First-principles data

Phosphorus substituting for selenium (P_Se) in a sheet of Ge2S3Se (1-in-6 replacement) was studied in DFT-PBEsol (remark: doubtful), where its work function Φ equals 5.66 eV.
Within DFT-PBE, a neutral vacant carbon site (Va_C) in ZrHfCN (R3m) (simulation box of 28 atoms) is found to have a D(E) averaged from about 0.4 eV below to about 0.4 eV above E_F of 0.266 states/eV per atom.